According to scalar-relativistic r2SCAN, the cobalt–gold neutral-atom pair in isolation (lowest-energy electronic solution found, vs. two non-interacting atoms) (remark: not checked against measurements) has an E_int at R = 0.35 Å of 7590.2 eV, an E_int at R = 0.4 Å of 5146.5 eV, an E_int at R = 0.45 Å of 3616.2 eV, an E_int at R = 0.5 Å of 2607.5 eV, an E_int at R = 0.6 Å of 1392.9 eV and an E_int at R = 0.7 Å of 760.8 eV.
At the scalar-relativistic LDA level, the calcium–gold neutral-atom pair in isolation (lowest-energy electronic solution found, vs. two non-interacting atoms) (remark: not checked against measurements) shows an E_int at R = 1.3 Å of 39.24 eV, an E_int at R = 1.4 Å of 24.68 eV, an E_int at R = 1.5 Å of 15.28 eV, an E_int at R = 1.6 Å of 8.933 eV, an E_int at R = 1.8 Å of 1.924 eV and an E_int at R = 2 Å of -1.244 eV.
According to scalar-relativistic Hartree-Fock, the boron–magnesium neutral-atom pair in isolation (lowest-energy electronic solution found, vs. two non-interacting atoms) (remark: not checked against measurements) has an E_int at R = 0.07 Å of 7908.2 eV, an E_int at R = 0.1 Å of 4727.0 eV, an E_int at R = 0.125 Å of 3324.5 eV, an E_int at R = 0.15 Å of 2447.6 eV, an E_int at R = 0.2 Å of 1470.0 eV and an E_int at R = 0.25 Å of 983.1 eV.
According to scalar-relativistic r2SCAN, the fluorine–neon neutral-atom pair in isolation (lowest-energy electronic solution found, vs. two non-interacting atoms) (remark: not checked against measurements) has an E_int at R = 0.7 Å of 74.05 eV, an E_int at R = 0.8 Å of 45.24 eV, an E_int at R = 0.9 Å of 29.99 eV, an E_int at R = 1 Å of 21.68 eV, an E_int at R = 1.1 Å of 15.02 eV and an E_int at R = 1.2 Å of 9.405 eV.